{"formula": "ZrSi₂", "sg": "Cmcm, orthorhombic", "case": "silicon vacancy defect, 4c Si position, closest atom Si at 2.39 Å", "xc": "r2SCAN meta-GGA", "relaxation volume (216-site supercell) [Å³]": -4.7, "distance from the vacant site to the nearest Si atom [Å]": 2.09}
{"formula": "(P, N) co-doped anatase TiO₂ (1 P_Ti + 1 N_O in 8 f.u.)", "case": "relaxed to zero stress, lowest-energy configuration sampled, SG P1, axes as in ideal anatase, a ≤ b", "xc": "PBEsol on r²SCAN+rVV10 geometries", "remark": "this method missed its lab check", "optical permittivity along a": 6.60, "optical permittivity along b": 5.86, "optical permittivity along c": 5.83}
{"formula": "ordered Hf₀.₅Zr₀.₅O₂", "sg": "Cmmm, orthorhombic", "case": "phosphorus on the oxygen site, Wyckoff site 4g with 1 Hf and 2 Zr neighbors at an average distance of 2.10 Å, under the growth conditions most favorable to the defect, Δμ_P = 0 eV and Δμ_O = -3.99 eV relative to the elemental phases", "xc": "r²SCAN with HSE06 band edges", "remark": "an unsure finite-size correction; the host itself is unstable; the chemical potentials are unsure; not checked against measurements", "formation energy with Fermi level at valence band top (charge +5) [eV]": -11.51}
{"formula": "gas-phase protolysis Ni(CH2CHCH2)Cp + CH3OH → Ni(CH3O)Cp + CH3CHCH2", "xc": "PBE0-D3(BJ)//ωB97X-D3(BJ)", "remark": "the same calculation in ωB97M-V missed its lab check on transition metals' reaction enthalpies", "reaction enthalpy at 298 K [kJ/mol]": 14.1}
{"formula": "N_ad on the Si-terminated tetragonal MoSi₂(112) slab already carrying Si adatoms at an areal density of 16.9 nm⁻²", "case": "cell cross-section 1.24 nm^2", "xc": "rev-vdW-DF2", "remark": "the surface itself rearranges; the layer rearranges into a lower form than its reference; the layer has a lower arrangement that the search missed", "shortest bond from adsorbate N to surface Si [Å]": 1.81}
{"formula": "Si₃N₄/Al₀.₂₅Ga₀.₇₅N (polar faces)", "case": "N atom (bonded to 3 Si at 1.73 to 1.80 Å; 1.8 Å from the defect's centre; 1.7 Å into the amorphous Si3N4 from the interface at the N face (000-1) of Al0.25Ga0.75N) at a Si dangling bond (backed by three N) (charge +1; 0.6 Å into the amorphous Si3N4 from the interface at the N face (000-1) of Al0.25Ga0.75N) in a stack", "xc": "r²SCAN ΔSCF on HSE06 geometries", "remark": "atoms' shifts narrowly missed their lab check; one small model of the interface", "core-level N 1s binding-energy shift (relative to the same atom without the defect) [eV]": 0.60}
{"formula": "amorphous InGaZnO4", "case": "Ga atom (neighbours O at 1.88, 1.92, 2.00 and 2.14 Å; H at 1.60 Å; nearest metal Ga at 3.06 Å; 1.6 Å from the defect) at interstitial H (charge -1; as H on metal; nearest metals Ga at 1.6 Å, Ga at 2.6 Å, In at 2.7 Å, Zn at 2.9 Å and Ga at 3.0 Å)", "xc": "LAK ΔSCF on r²SCAN geometries", "remark": "not checked against measurements; a learned potential made the glass; usually not the lowest form at this charge; without the cell's charged background, about 0.2 eV higher per unit of positive charge", "core-level Ga 2p binding-energy shift (relative to its element's mean in the defect-free film) [eV]": -0.49}
{"formula": "SiC", "sg": "P6₃mc, hexagonal", "case": "recoiling Si atom, primary knock-on atom with 4 bonds to carbon on one of the crystallographically distinct 4H sites, supercell of 192 atoms at 0 K, launched in the [-0.2 -0.8 1 0.35] direction, 54° from head-on to a bonded atom, along a line missing the silicon atom 4.3 Å ahead by 0.7 Å", "xc": "r²SCAN molecular dynamics", "remark": "not checked against measurements", "threshold displacement energy (for any lasting damage) [eV]": 64.5, "threshold displacement energy (for a Frenkel pair, not necessarily of the struck atom) [eV]": 64.5}
{"formula": "amorphous SiO₂ on an amorphous InGaZnO₄ substrate (structural model 2)", "case": "added W atom (bonded to 6 O at 1.74 to 2.60 Å; 6.7 Å into the amorphous InGaZnO4 from the interface) at W on Ga's site with added H (charge +4; 5.9 Å into the amorphous InGaZnO4 from the interface) in a stack", "xc": "HSE06 ΔSCF", "remark": "atoms' shifts narrowly missed their lab check; one small model of the interface; includes a wider rearrangement of the stack", "core-level W 4f7/2 binding energy (from the valence band maximum of amorphous InGaZnO4, calibrated to one measured line) [eV]": 33.51}
{"formula": "gas-phase reaction Al(N(CH3)2)2(EtCp) → Al(cyclo[C(CH2CH2)CHCHCHCH])(N(CH3)2) + HN(CH3)2", "xc": "optB88-vdW//PBE0-D3(BJ)", "remark": "the same calculation in ωB97M-V missed its lab check on main-group barriers; the saddle lies below the separated products; a bond opens before this saddle, over an unknown barrier", "activation enthalpy at 298 K (one step) [kJ/mol]": 136.7}
{"formula": "gas-phase electron-impact dissociative ionization e + AsFBr → AsF⁺ + Br + 2e", "xc": "CCSD(T)//ωB97X-D3(BJ)", "remark": "not checked against measurements", "thermochemical threshold energy at 0 K [eV]": 11.96}
{"formula": "gas-phase dissociative electron attachment e⁻ + La(OMe)3 → La(OMe)2 + OCH3⁻", "xc": "r²SCAN-D4//ωB97X-D3(BJ)", "remark": "not checked against measurements", "thermochemical threshold energy at 0 K [eV]": 2.98}
{"formula": "bare (110) face of NiAl", "case": "Co atom (bonded to 7 C, and to Al of the surface) of intact adsorbed CoCp(CO)2, adsorbed at an areal density of 1.08/nm²", "xc": "r²SCAN+rVV10", "shortest bond length Co-C [Å]": 1.89, "longest bond length Co-C [Å]": 2.16, "bond length Co-Al (to the surface) [Å]": 2.48, "height above the adsorbate-free surface's top heavy atom [Å]": 2.1}
{"formula": "vacancy-compensated Ba-doped Hf₀.₅Zr₀.₅O₂ (monoclinic, P21/c) with 6.25% Ba on cation sites and 3.12% vacancies on O sites", "case": "film constrained in plane to the (001) net of the polar phase, biaxially strained by -2%, own lowest-energy orientation, alloy modeled by one Hf₁₅Zr₁₅Ba₂O₆₂ SQS", "xc": "r²SCAN+rVV10", "remark": "not checked against measurements", "shortest edge of the pseudocubic cell [Å]": 4.934, "middle edge of the pseudocubic cell [Å]": 5.191, "longest edge of the pseudocubic cell [Å]": 5.360}
{"formula": "bare Mo(110) surface", "case": "reaction [C5H7O2]* + Mo(MeCp)(CO)2(NO) → [C5H7O2]Mo(MeCp)(CO)(NO)* + CO (Mo(MeCp)(CO)2(NO) = dicarbonyl(methylcyclopentadienyl)(nitrosyl)molybdenum) at a full inhibitor layer of acetylacetone (enol) (bound by Hacac → C5H7O2* + ½ H2; 3.3 per nm²), 1.54 nm² supercell, gas pressure 10 Pa", "xc": "transition-state theory on optB88-vdW//r²SCAN+rVV10", "remark": "not checked against measurements; an unconfirmed saddle; with estimated vibrations", "log10 of the rate constant of the reaction from the adsorbed state in s⁻¹ (250 °C)": -14.3}
{"formula": "atomic O adsorbed on amorphous SiO2 with 2.1 OSiMe3 and 2.1 OH per nm²", "case": "coverage 0.69 per nm², reacted: CH3O (with CH3 from the surface, on Si)", "xc": "ωB97M-V//r²SCAN+rVV10", "remark": "not checked against measurements; one small patch, and a learned potential made the glass; the surface is metastable, as it has a lower form; other products may be lower", "reactive adsorption energy from the gas (negative if exothermic) [eV]": -5.37}
{"formula": "gaseous MoCl3(OiPr)", "case": "name: trichloro(isopropoxo)molybdenum", "xc": "ωB97M-V//ωB97X-D3(BJ)", "remark": "the singlet is spin-contaminated, so the true gap is probably about twice this", "electronic energy of the singlet relative to the triplet [eV]": 0.32}
{"formula": "AuCl(PF₃)(g) dissociating to AuCl(g) and PF₃(g)", "xc": "PBE0-D3(BJ)//ωB97X-D3(BJ)", "remark": "not checked against measurements", "bond dissociation energy at 0 K [eV]": 2.40}
{"formula": "TaSi₂ (amorphous)", "case": "melted and then quenched", "xc": "r²SCAN on PBEsol geometries", "remark": "a learned potential made the glass", "rough share of the projected density of states at the Fermi level (on Ta) [%]": 79, "rough share of the projected density of states at the Fermi level (on Si) [%]": 21}
{"formula": "gaseous ZrClI", "case": "name: chloroiodozirconium", "xc": "ωB97M-V//ωB97X-D3(BJ)", "remark": "not checked against measurements; a ground state's spin is unsure; probably a little low, as the bonds to iodine come out too short", "anion vertical detachment energy [eV]": 1.67}
{"formula": "Hacac adsorbed on Al/Ir-terminated IrAl(110)", "case": "Hacac: acetylacetone (enol)", "xc": "rev-vdW-DF2", "remark": "this method missed its lab check", "adsorption energy (negative if bound) [eV]": -1.51, "formation energy (against CH4(g), H2O(g) and H2(g)) [eV]": 3.78}
{"formula": "gas-phase reaction Mo(C6H6)(CO)3 → Mo(C6H6)(CO)2 + CO", "xc": "a collision-limit estimate on CCSD(T)//PBE0-D3(BJ)", "remark": "not checked against measurements", "log10 of an upper bound on the high-pressure rate constant in s⁻¹ (200 °C)": -4.7, "log10 of an upper bound on the high-pressure rate constant in s⁻¹ (300 °C)": -0.7, "log10 of an upper bound on the high-pressure rate constant in s⁻¹ (400 °C)": 2.1}
{"formula": "beta-Ga2O3", "sg": "C2/m", "case": "C on O's site, threefold (two tetrahedral Ga neighbors) O site, charge +4, C relaxed off the site, like an interstitial beside a vacancy", "xc": "r2SCAN meta-GGA", "remark": "rough, as a distortion around the defect is nearly unstable", "on-site force constant of C (softest direction) [eV/Å²]": 11.3, "on-site force constant of C (intermediate direction) [eV/Å²]": 39.5, "on-site force constant of C (stiffest direction) [eV/Å²]": 63.1}
{"formula": "amorphous In-Ga-Zn oxide (In:Ga:Zn = 2:1:1)", "case": "Ga atom (bonded to 5 O; to 4 O without the defect; 3.38 Å from the defect) at an O vacancy holding one H (charge -1; as H on metal; the missing O was bonded to 2 In and 2 Zn; nearest metals Zn at 1.5 Å, Zn at 2.1 Å, In at 2.5 Å, In at 2.5 Å and In at 2.9 Å)", "xc": "LAK on r²SCAN geometries", "remark": "such values missed their lab check; a learned potential made the glass; it may ionize in a larger cell; metals trap two of the electrons, and in HSE06 such forms are almost never as stable as charge +1; includes a lasting rearrangement of the glass; the sign means little, as η is near 1", "quadrupole coupling C_Q of ⁷¹Ga [MHz]": -16.4}